First-principles data

Crystal & Space group & Case & Method & Remark & Result \\
\hline
orthorhombic molybdenum mononitride & Pnma, #62 & Cd in solid solution, chemical-potential range limited by precipitation of the pure elements or by vacancies forming spontaneously, without other compounds as competing phases & DFT-r2SCAN & this method missed its lab check; the perfect host can distort, which makes this less sure; this route is in doubt & equilibrium activation energy of diffusion by Mo vacancies, from its most stable site (Mo-rich) 3.36 eV; equilibrium activation energy of diffusion by Mo vacancies, from its most stable site (N-rich) 2.33 eV \\
orthorhombic dimolybdenum carbide & Pbcn, #60 & Ca in solid solution, chemical-potential range limited by precipitation of the pure elements or by vacancies forming spontaneously, without other compounds as competing phases & DFT-r2SCAN & this method missed its lab check & equilibrium activation energy of diffusion by Mo vacancies, from its most stable site (Mo-rich) 4.89 eV; equilibrium activation energy of diffusion by Mo vacancies, from its most stable site (C-rich) 4.64 eV \\
cubic Mo$_3$Al & Pm$\bar{3}$n, #223 & Au in solid solution, chemical-potential range limited by precipitation of the pure elements or by vacancies forming spontaneously, without other compounds as competing phases & DFT-r2SCAN & this method missed its lab check; this route is in doubt & equilibrium activation energy of diffusion by Mo vacancies, from its most stable site (Mo-rich) 6.75 eV; equilibrium activation energy of diffusion by Mo vacancies, from its most stable site (Al-rich) 5.29 eV \\